Calculated properties

Within rev-vdW-DF2, the reaction HCOOH* → HCO* + OH* on Ir(111) precovered with 1.9 hfac per nm² (1.61 nm² cell, hfac: hexafluoroacetylacetonate) is found to have a C-O distance in the transition state (breaking bond) of 1.96 Å, a magnitude of the transition state's imaginary frequency (rigid slab) of 244 cm-1, a net Bader charge on the adsorbate in the transition state of -0.51 e and a zero-point correction to the forward barrier of -0.05 eV.

the reaction CO* → C* + O* on Mo(110) precovered with 2.3 acac per nm² (1.75 nm² cell, acac: acetylacetonate) was studied in rev-vdW-DF2 (remark: the layer has a lower arrangement that the search missed), where its C-O distance in the transition state (breaking bond) equals 1.75 Å, its magnitude of the transition state's imaginary frequency (rigid slab) equals 498 cm-1, its net Bader charge on the adsorbate in the transition state equals -1.82 e and its zero-point correction to the forward barrier equals -0.04 eV.